- Bi2 Ge3 Te6 (space group R-3m), under +3.6% shear between [1-100] and [0001]: r2SCAN+rVV10 (remark: doubtful) hole mass (harmonic mean over directions) 0.175 m_e
- Cl6 In1 Tl1 (space group C2), under biaxial strain of -1.2% in the (001) plane: r2SCAN+D3(BJ) (remark: doubtful) hole mass (harmonic mean over directions) 2.430 m_e
- Ag2 Ga1 In1 O4 (space group P-3m1): PBEsol (remark: doubtful) hole mass (harmonic mean over directions) 1.253 m_e
- Au1 Br2 Cs2 I3 (space group P-1): r²SCAN (remark: doubtful) hole mass (harmonic mean over directions) 0.103 m_e
- wurtzite cadmium selenide (space group P63mc), under uniaxial strain of +2.4% in the [1-100] direction: r²SCAN hole mass (harmonic mean over directions) 0.276 m_e, energy relative to the unstrained cell 2.210 meV/atom, uniaxial stress, positive in tension 1.047 GPa [experimental value: unstrained CdSe (P63mc): hole mass 0.6 m_e (density-of-states)]
- As1 Au2 Cs4 P1 (space group Amm2), uniaxial ε_[100] = -2.4%, ε⊥ = 0: TASK hole mass (harmonic mean over directions) 1.164 m_e
- GaVO4 (space group Pnc2): HSE06 (remark: doubtful) hole mass (harmonic mean over directions) 2.109 m_e
- Cd1 Cu2 S3 Se1 Sn1 (space group P1), with the lattice vectors of Cu2CdGeSeS3: r²SCAN hole mass (harmonic mean over directions) 0.213 m_e
- F8 Ge2 Zr1 (space group C2/m), under uniaxial strain of -0.5% in the [010] direction: rev-vdW-DF2 hole mass (harmonic mean over directions) 1.582 m_e, energy relative to the unstrained cell 0.164 meV/atom, uniaxial stress, positive in tension -0.549 GPa
- F6 Mn1 Ni1 (space group R-3): HSE06 (remark: doubtful) hole mass (harmonic mean over directions) 8.100 m_e
- C12H12S4 (space group P21/c): r2SCAN+D3(BJ) hole mass (harmonic mean over directions) 0.857 m_e
- Al1 In1 Te2 (space group I4/mcm): r²SCAN (remark: doubtful: this method may have relaxed the cell to another structure than the given one) hole mass (harmonic mean over directions) 0.354 m_e